Within hybrid DFT (HSE06), Al4CO4 in Cmc21 is found to have a computed band gap of 5.20 eV.

Within hybrid DFT (HSE06), melilite-type Ca₂ZnGe₂O₇ is found to have a computed band gap of 4.92 eV.

Within hybrid DFT (HSE06), CsH in Pm-3m is found to have a computed band gap of 3.65 eV. In the lab, CsH (Fm-3m) shows a band gap of 4.4 eV (at zero pressure).

K₂ZnSi in Cmcm, No. 63 was studied in hybrid DFT (HSE06), where its computed band gap equals 0.76 eV.